cubic Cu (space group Fm-3m), pair of F atoms, each substituting for Cu,, 108-site supercell, 5.12 Å apart, on lattice sites 4.37 Å apart, sharing no host neighbours | r²SCAN | change in the relaxation volume on pairing: 0.1 Å³ | largest displacement of a host atom: 0.07 Å | Bader charge of F: -0.75 e | shortest F-Cu distance (the lower of its 2 distinct values): 2.23 Å | shortest F-Cu distance (the higher of its 2 distinct values): 2.28 Å | displacement of F off the lattice site (the lower of its 2 distinct values): 0.38 Å